{"formula": "Ni4Fe3Zr2", "sg": "C2/m, no. 12", "xc": "r2SCAN", "remark": "the magnetic order is undecided", "maximum magnetic moment on an individual atom [μB]": 2.57, "μ_0M_s [T]": 0.75, "abs((N_↑ − N_↓)/(N_↑ + N_↓)) at E_F [%]": 33, "energy advantage of parallel spin alignment over the best alternative arrangement [meV per magnetic atom]": 4}
{"formula": "RhCr3N", "sg": "Pm-3m, no. 221", "case": "(310) face", "xc": "PBEsol", "surface energy γ [J/m²]": 2.73}
{"formula": "Sb2O9S2", "sg": "P4_12_12, no. 92", "xc": "r2SCAN+rVV10", "B_0 [GPa]": 31}
{"formula": "Ga16Ag15NaTe8S24", "sg": "P1, no. 1", "xc": "r2SCANh", "E_form [eV per atom]": -0.60}